First-principles data

compound, case, method, calculated band-gap energy [eV], measured
beta-MgCl2, "nanosheet, N = 2 layers", PBE0, 7.88, bulk MgCl2 (R-3m): band gap = 9.2 eV